HSE06 hybrid DFT run on K2PbSSe (P2_1/m), (010) facet, 8.6 Å film finished: electron affinity = 1.36 eV
r2SCAN+rVV10 run on K4ZnSb2 (R-3m), (11-20) surface, 14.8 Å film finished: electron affinity = 2.31 eV